Computed values

ScAl₃O₆ in No. 146, neutral V_Al (site 3 of 3), 40-site supercell, all Δμ = 0 relative to the elemental phases; GGA-PBEsol; formation energy E_f 11.92 eV
CuO (cupric oxide) in No. 131, (101) face, 5.1 Å thin film; GGA-PBEsol; workfunction 5.71 eV; vs expt.: CuO (C2/c): work function = 5.34 eV (photoemission)
Pt3Ga7 in Im-3m, neutral Pt interstitial, 40-atom cell, Pt-rich; PET-OMAD-S (machine-learned potential); formation energy E_f 0.62 eV
InGaAlAs3 in Imm2; GGA-PBE; ΔH_f -0.34 eV per atom
Ga6Sb4AsP in Cm; r²SCAN; As–neighbour distance averaged over the 4 closest atoms 2.485 angstrom; P–neighbour distance averaged over the 4 closest atoms 2.408 angstrom
Ga₃P₂As in No. 119, (100) face, 7.8 Å thin film; SCAN; electron affinity χ 4.09 eV
TiNbO₄ in No. 65, (100) face, 10.0 Å thin film; GGA-PBE (remark: doubtful: the average over energy may be far from the value at the Fermi level itself, and can even change the other way); N(E) within ~0.2 eV of E_F 0.456 states/eV per atom
wurtzite gallium phosphide in No. 186, Hg_Ga, 1/18 substitution; GGA-PBEsol; a-axis length 3.837 angstrom; c 6.358 angstrom; mean distance between the dopant and its 4 nearest neighbours 2.483 angstrom; change in average atomic volume 1.019 %
GeSc2Se2Te2 in Imm2, (100) surface, 8.4 Å film; GGA-PBE; electron affinity χ 4.08 eV
MgSiO₃ (magnesium metasilicate) in No. 44, B_Si (site 1 of 2), 1/6 substitution; GGA-PBE; a-axis length 2.842 angstrom; lattice parameter b 10.34 angstrom; c 5.962 angstrom; mean distance between the dopant and its 6 nearest neighbours 1.834 angstrom; change in average atomic volume -0.932 %
W₂Mo₂S₇Se in No. 6, ultrathin sheet, 2-layer; DFT-LDA; theoretical lowest direct band-gap energy E_dir 1.363 eV
LiCl in P63mc, (10-10) surface, 13.6 Å film; DFT-LDA; IP 7.68 eV
MgZnSe₂ in No. 156; MACE-MPA-0 (machine-learned potential); atomic volume 25.5 A^3/atom
Sr2HfZrO6 in I4/m; GGA-PBE (remark: doubtful); orientationally averaged effective hole mass (harmonic average) 2.250 mₑ
hcp Al in P63/mmc; MEAM (force field); max. Γ phonon freq. (computed cell) 304.7 cm-1
Li2TaNbO6 in R3, neutral Li vacancy (site 1 of 2), 40-atom cell, from the pure elements; GGA-PBEsol; formation energy E_f 5.16 eV